DFT results

Compound & Space group & Case & Theory & Net spin moment of the cell [μB] & Largest spin moment on one atom [μB] \\
\hline
alpha-quartz SiO2 & P3221 & V substituting for Si, 1 in 9 & TPSS & 1 & 0.890 \\